Within HISS, the (100) surface of BaSr3Sb2O (I4mm) (5.0 Å film) is found to have an ionization energy of 2.7 eV.
Within r2SCAN+SOC, the (112̄0) facet of Sc₂SiSe (R3̄m) (3.8 Å slab) is found to have an ionization energy of 4.5 eV.
Within r2SCAN meta-GGA, a sheet of In4Se3S (remark: doubtful) is found to have an ionization energy of 6.3 eV.
Within r2SCAN meta-GGA, the (001) facet of CsLiI₂ (P4/nmm) (10.5 Å slab) is found to have an ionization energy of 5.6 eV.
A 2D slab of BiSF (Pnma) (1-layer slab) was studied in r2SCAN+D3(BJ), where its ionization energy equals 6.2 eV.
Within rev-vdW-DF2, the (010) facet of Rb₃LuF₆ (C2/m) (13.1 Å slab) is found to have an ionization energy of 6.5 eV.
The (100) surface of SnGe4C (I-4m2) (3.8 Å film, hydrogen-capped) was studied in HISS (remark: doubtful: this k-mesh is coarse for a metal), where its ionization energy equals 4.6 eV.
The (100) surface of BeCd2SeTe2 (I-4m2) (8.5 Å film) was studied in HSE06 hybrid DFT, where its ionization energy equals 5.6 eV.
The (001) facet of La₂CrO₆ (C2/c) (4.0 Å slab) was studied in r2SCAN+rVV10, where its ionization energy equals 5.5 eV.
The (100) facet of Cd₃S₂Te (Imm2) (8.5 Å slab) was studied in r2SCAN meta-GGA, where its ionization energy equals 6.0 eV.
Within r2SCAN meta-GGA, a 2D slab of Ge₆SnSe₈ is found to have an ionization energy of 5.6 eV.
The (100) facet of potassium monophosphide (P2₁2₁2₁) (15.0 Å slab) was studied in HISS, where its ionization energy equals 2.5 eV.
Within N12-SX, the (010) surface of Si5CGe4 (Cm) (3.7 Å film) (remark: doubtful: this k-mesh is coarse for a metal) is found to have an ionization energy of 5.4 eV.
Within r2SCAN meta-GGA, the (100) facet of BaLaFeO₄ (I4mm) (5.6 Å slab) is found to have an ionization energy of 3.0 eV.
The (110) facet of HgZnO₂ (I4̄2d) (5.3 Å slab) was studied in DFT (PBEsol), where its ionization energy equals 6.2 eV.
A sheet of YTeBr (Pmmn) (2 layers) was studied in HSE06+D3, where its ionization energy equals 6.0 eV.
The (010) facet of Ga₂AlBAs₄ (Cm) (9.6 Å slab) was studied in optPBE-vdW, where its ionization energy equals 5.2 eV.
The (112̄0) facet of Al₅PSb₄ (R3m) (8.5 Å slab) was studied in HISS, where its ionization energy equals 5.7 eV.
A 2D slab of NiTa₂F₁₂ (P1̄) (1-layer slab) was studied in rVV10, where its ionization energy equals 8.3 eV.
A neutral P-on-S antisite in a sheet of YZnPS (simulation box of 32 atoms) was studied in r2SCAN meta-GGA (remark: doubtful), where its ionization energy equals 6.2 eV.
Within WC, the (112̄0) facet of Ga₂Al₂BAs₅ (R3m) (5.8 Å slab) is found to have an ionization energy of 4.6 eV.
Within HSE12s, the (100) facet of TiGeO₄ (C2/m) (4.7 Å slab) is found to have an ionization energy of 7.6 eV.
Within HSE12s, the (010) facet of LaSeO₃F (P2₁/m) (7.4 Å slab) (remark: doubtful: the cells may differ in a second way, such as a distortion that only some of them made, so their differences needn't come from the stated change) is found to have an ionization energy of 7.5 eV.
The (100) facet of SrGaBi (Pnma) (12.5 Å slab) was studied in DFT (PBEsol), where its ionization energy equals 4.0 eV.
Within HSEsol, the (101̄1) facet of potassium niobium oxide (R3̄) (9.1 Å slab) is found to have an ionization energy of 7.0 eV.
The (001) facet of Sr₂Pb (Pnma) (10.1 Å slab) was studied in HISS, where its ionization energy equals 2.7 eV.
The (110) facet of SrY₂Te₄ (Cmcm) (8.3 Å slab) was studied in HSE06 hybrid DFT, where its ionization energy equals 5.8 eV.
Within optB86b-vdW, a (112̄0) slab of Mg₂PbS₃ (approximately 8 Å thick, indexed in the ordered unit cell, with Sn on the outermost Pb sites) is found to have an ionization energy of 5.2 eV.
The (010) facet of Ba₂SrS₃ (Immm) (9.3 Å slab) was studied in r2SCAN meta-GGA, where its ionization energy equals 4.5 eV.
A 2D slab of TiSnS₃Se (Cm) (1-layer slab) was studied in HISS (remark: doubtful), where its ionization energy equals 7.0 eV.
Within HSE06 hybrid DFT, the (112̄0) facet of SrCaCu₂P₂ (P3̄m1) (4.0 Å slab) is found to have an ionization energy of 3.9 eV.
Within r2SCAN meta-GGA, the (110) surface of Ba2CaRuO6 (Fm-3m) (5.9 Å film) (remark: not the ground state) is found to have an ionization energy of 4.1 eV.